Simulation summary

At the r2SCAN+rVV10 level, monoclinic Pt2Bi3Sb in P2_1, #4 shows a states at the Fermi level per eV per atom of its element (Pt 5d) of 0.11, a states at the Fermi level per eV per atom of its element (Bi 6s) of 0.025, a states at the Fermi level per eV per atom of its element (Bi 6p) of 0.26, a states at the Fermi level per eV per atom of its element (Sb 5s) of 0.030 and a states at the Fermi level per eV per atom of its element (Sb 5p) of 0.21.
At the r²SCAN level, La4B3C4 in P2/m shows a states at the Fermi level per eV per atom of its element (La 5d) of 0.25, a states at the Fermi level per eV per atom of its element (La 4f) of 0.038, a states at the Fermi level per eV per atom of its element (B 2p) of 0.12 and a states at the Fermi level per eV per atom of its element (C 2p) of 0.092.
At the r²SCAN level, monoclinic Fe7Ga3 in C2/m, #12 shows a states at the Fermi level per eV per atom of its element (Fe 3d) of 0.43, a states at the Fermi level per eV per atom of its element (Ga 4s) of 0.036 and a states at the Fermi level per eV per atom of its element (Ga 4p) of 0.23.
At the r²SCAN level, tetragonal YSc2Mg5 in I4/mmm, #139 shows a states at the Fermi level per eV per atom of its element (Y 4d) of 0.92 and a states at the Fermi level per eV per atom of its element (Sc 3d) of 1.02.
At the r²SCAN level, orthorhombic FrHgF5 in Imma, #74 shows a states at the Fermi level per eV per atom of its element (Hg 5d) of 0.82 and a states at the Fermi level per eV per atom of its element (F 2p) of 0.40.
According to r²SCAN, orthorhombic Ti2Ir in Cmcm, #63 has a states at the Fermi level per eV per atom of its element (Ti 3d) of 0.70 and a states at the Fermi level per eV per atom of its element (Ir 5d) of 0.16.
According to r²SCAN, monoclinic Au4InSb in Cm, #8 has a states at the Fermi level per eV per atom of its element (Au 5d) of 0.075, a states at the Fermi level per eV per atom of its element (In 5s) of 0.13, a states at the Fermi level per eV per atom of its element (In 5p) of 0.33, a states at the Fermi level per eV per atom of its element (Sb 5s) of 0.029 and a states at the Fermi level per eV per atom of its element (Sb 5p) of 0.40.
According to r2SCAN+U, orthorhombic Y2FeIrO7 in Imma, #74 has a states at the Fermi level per eV per atom of its element (Y 4d) of 0.015, a states at the Fermi level per eV per atom of its element (Fe 3d) of 0.041, a states at the Fermi level per eV per atom of its element (Ir 5d) of 0.44 and a states at the Fermi level per eV per atom of its element (O 2p) of 0.060.
At the r²SCAN level, monoclinic Ba2AuGa2 in C2/c, #15 shows a states at the Fermi level per eV per atom of its element (Ba 5d) of 0.51, a states at the Fermi level per eV per atom of its element (Au 5d) of 0.055, a states at the Fermi level per eV per atom of its element (Ga 4s) of 0.023 and a states at the Fermi level per eV per atom of its element (Ga 4p) of 0.40.
At the r2SCAN+rVV10 level, rhombohedral Ag6PaCl12 in R-3, #148 shows a states at the Fermi level per eV per atom of its element (Ag 4d) of 0.70, a states at the Fermi level per eV per atom of its element (Pa 6d) of 0.048, a states at the Fermi level per eV per atom of its element (Pa 5f) of 0.11 and a states at the Fermi level per eV per atom of its element (Cl 3p) of 0.36.
According to r²SCAN, hexagonal MgCo3B2 in P6/mmm, #191 has a states at the Fermi level per eV per atom of its element (Co 3d) of 0.39 and a states at the Fermi level per eV per atom of its element (B 2p) of 0.088.
According to r²SCAN, VMoRu2 in P4/mmm has a states at the Fermi level per eV per atom of its element (V 3d) of 0.55, a states at the Fermi level per eV per atom of its element (Mo 4d) of 0.53 and a states at the Fermi level per eV per atom of its element (Ru 4d) of 0.43.
According to r²SCAN, CaCu4Al2 in I4/mmm has a states at the Fermi level per eV per atom of its element (Ca 3d) of 0.39, a states at the Fermi level per eV per atom of its element (Cu 3d) of 0.076 and a states at the Fermi level per eV per atom of its element (Al 3p) of 0.35.
According to r2SCAN+rVV10, rhombohedral TlIrO3 in R-3, #148 has a states at the Fermi level per eV per atom of its element (Tl 6s) of 0.029, a states at the Fermi level per eV per atom of its element (Tl 6p) of 0.024, a states at the Fermi level per eV per atom of its element (Ir 5d) of 0.65 and a states at the Fermi level per eV per atom of its element (O 2p) of 0.17.
At the r²SCAN level, CuIn5 in P4/mmm shows a states at the Fermi level per eV per atom of its element (Cu 3d) of 0.084, a states at the Fermi level per eV per atom of its element (In 5s) of 0.13 and a states at the Fermi level per eV per atom of its element (In 5p) of 0.31.
At the r²SCAN level, orthorhombic TiNb2Ge6 in C222, #21 shows a states at the Fermi level per eV per atom of its element (Ti 3d) of 0.51, a states at the Fermi level per eV per atom of its element (Nb 4d) of 0.49, a states at the Fermi level per eV per atom of its element (Ge 4s) of 0.013 and a states at the Fermi level per eV per atom of its element (Ge 4p) of 0.082.